{"formula": "Ba3Co(CN)3", "sg": "P63/m", "case": "temperature: 300, carriers: electrons, doping: 19", "xc": "r2SCAN", "AMSET-calculated n-type mobility at 300 K along the axis with the second-highest mobility [cm2/V·s]": 13, "ratio of POP to total scattering rate for electrons in the pristine crystal at T = 300 K [%]": 100, "Fröhlich scattering rate for electrons in the pristine material at 300 K [per ps]": 141.7, "electron drift mobility μ computed using AMSET at a carrier density of 10¹⁹ cm⁻³ and 300 K [cm2/V·s]": 18, "electrical conductivity at an electron concentration of 10¹⁹ cm⁻³ and 300 K (AMSET) [S/cm]": 29, "(S²σ)_max along the best-performing axis (n-type, T = 300 K, AMSET) [μW/(cm K²)]": 6.3}
{"formula": "orthorhombic yttrium molybdate", "sg": "Pbcn", "case": "temperature: 300, carriers: electrons, doping: 19", "xc": "r2SCAN", "AMSET-calculated n-type mobility at 300 K along the axis with the second-highest mobility [cm2/V·s]": 7, "ratio of POP to total scattering rate for electrons in the pristine crystal at T = 300 K [%]": 99, "Fröhlich scattering rate for electrons in the pristine material at 300 K [per ps]": 176.8, "electron drift mobility μ computed using AMSET at a carrier density of 10¹⁹ cm⁻³ and 300 K [cm2/V·s]": 6, "electrical conductivity at an electron concentration of 10¹⁹ cm⁻³ and 300 K (AMSET) [S/cm]": 10, "(S²σ)_max along the best-performing axis (n-type, T = 300 K, AMSET) [μW/(cm K²)]": 7.9}